Formula; Space group; Case; observed; Method; Remark; Result
cubic double perovskite Sr₂AlNbO₆; -; -; -; HSE06+BSE; -; "Eb^exc of the direct-exciton ground state 0.968 eV; refractive index at λ = 589 nm from the Bethe–Salpeter equation 2.124"
ZrMo₂O₈; P-3m1, no. 164; at 4.5 GPa; -; HSE06+BSE; -; "Eb^exc of the direct-exciton ground state 0.850 eV; lowest dipole-allowed exciton energy 3.713 eV; refractive index at λ = 589 nm from the Bethe–Salpeter equation 2.351"
CdAlF₅; Immm, no. 71; in the CuAlF₅ lattice; -; HSE06+BSE; -; "Eb^exc of the direct-exciton ground state 1.898 eV; power reflection coefficient at 589 nm 3.420 %; optical constant n at 589 nm 1.454"
CS2; P42/mnm; at 1 GPa; -; HSE06+BSE; -; "Eb^exc of the direct-exciton ground state 2.012 eV; lowest dipole-allowed exciton energy 1.877 eV"
Ba₂LaNbO₆; C2/m, no. 12; [010] axis strained by +3%, remaining dimensions unchanged; -; HSE06+BSE; doubtful; "Eb^exc of the direct-exciton ground state 0.632 eV; refractive index at λ = 589 nm from the Bethe–Salpeter equation 2.232"
PbFBr; Cmcm, no. 63; input structure: Cmcm, No. 63; -; HSE06+BSE; -; "Eb^exc of the direct-exciton ground state 0.652 eV; lowest dipole-allowed exciton energy 3.128 eV; refractive index at λ = 589 nm from the Bethe–Salpeter equation 2.570"
Ac₂O₃; P-3m1, no. 164; -2% (0001) biaxial strain; -; HSE06+BSE; -; "Eb^exc of the direct-exciton ground state 0.487 eV; refractive index at λ = 589 nm from the Bethe–Salpeter equation 2.183"
fergusonite LuNbO₄; C2/c, no. 15; uniaxial strain ε = -2% along [010]; -; HSE06+BSE; doubtful; "Eb^exc of the direct-exciton ground state 0.846 eV; lowest dipole-allowed exciton energy 4.943 eV; refractive index at λ = 589 nm from the Bethe–Salpeter equation 2.250"
BaTeF₆; C2, no. 5; -; -; HSE06+BSE; -; "Eb^exc of the direct-exciton ground state 1.840 eV; lowest dipole-allowed exciton energy 4.192 eV; refractive index at λ = 589 nm from the Bethe–Salpeter equation 1.679"
N; P4₂/mnm, no. 136; -; N2 (solid): refractive index = 1.22 (at 488 nm, 60 K); G0W0+BSE; -; "Eb^exc of the direct-exciton ground state 6.075 eV; lowest dipole-allowed exciton energy 12.20 eV; refractive index at λ = 589 nm from the Bethe–Salpeter equation 1.302"
Sr3Fe3Si2NbO14; P321; spins parallel; -; HSE06+BSE; -; "Eb^exc of the direct-exciton ground state 1.312 eV; lowest dipole-allowed exciton energy 3.697 eV; refractive index at λ = 589 nm from the Bethe–Salpeter equation 1.959"
gurimite (Ba₃V₂O₈); -; +1% (0001) biaxial strain; -; G0W0+BSE; -; "Eb^exc of the direct-exciton ground state 1.971 eV; lowest dipole-allowed exciton energy 4.519 eV; refractive index at λ = 589 nm from the Bethe–Salpeter equation 1.926"